a mean-field microkinetic model on RPBE//rev-vdW-DF2 (worse than guessing on published processes) gives thermal atomic layer deposition of PtSi from sequential Pt(PF3)4 and Si2H6 pulses on the silicon-terminated PtSi(011) surface (lattice parameters b < a < c) (doses: 10 Pa for 2 s then 100 Pa for 10 s, with 5 s purges) (remark: this model missed its lab check; growth from the precursor alone may be false; its growth probably isn't truly self-limited; saturation is unsure, as dense layers rebuild the surface; no growth of PtSi; that may be false, as this functional puts deposition too far uphill) a net Pt growth per cycle at 400 °C of 0.00 atoms/nm² and a net Si growth per cycle at 400 °C of 0.00 atoms/nm².